| Compound | Symmetry | Method | Bulk modulus B_0 [GPa] |
|---|---|---|---|
| Ta4WMo5 | P4/mmm, #123 | EAM (force field) | 233 |
| Co4Pt5Zn | P4/mmm, #123 | MACE-MPA-0 (machine-learned potential) | 228 |
| Rh14SiGe | Fmm2, #42 | MACE-MPA-0 (machine-learned potential) | 268 |
| Hf2PtAu | P2_1/m, #11 | GGA-PBEsol | 173 |
| RhBiS2 | R-3m, #166 | HSE | 96 |
| AlGa3NPAs2 | Cm, #8 | GGA-PBEsol | 92 |
| Ba2Ge2AsP3 | C2 | MACE-MPA-0 (machine-learned potential) | 47 |
| inverse perovskite Sr3NSb | - | r²SCAN | 50 |